## AuTe2I (Pmma), -2.4% (001) biaxial strain
DFT-r2SCAN results
maximum first-shell bond length around iodine: 3.996 Å
strain perpendicular to the (001) plane: 2.438 %

## TiHfI8 (P2), uniaxial [010] strain of +0.5%
PBE+D3(BJ) results
maximum first-shell bond length around iodine: 2.989 Å
mean strain normal to the load axis: -0.098 %